r2SCAN with HSE06 band edges predicts that a Se vacancy (V_Se) in trigonal AgScSe2 (P-3m1) (optimal growth conditions for forming the defect) (remark: further charges may be stable) has a formation energy with Fermi level at valence band top (charge +2) of 1.34 eV, a formation energy with Fermi level at valence band top (charge +1) of 1.94 eV and a formation energy with Fermi level at valence band top (charge 0) of 2.20 eV.

r2SCAN gives the O–F complex (O_i–F_i) in zinc blende SiGe (alloy in an ordered configuration) (remark: F_i can rearrange into a lower defect) a binding energy (positive if they attract) (F_i(-1) + O_i(0) → F_i–O_i(-1)) of 0.61 eV.

r2SCAN gives the (0001) surface of TmNi2Al3 (P6/mmm) (ending in TmNi6Al3 over Tm2Al6) a work function of 4.46 eV.

r2SCAN with HSE06 band edges gives S on Cd's site in CdZnS2 (Pna21) an emission width at 300 K (hole capture at charge -1) of 0.45 eV.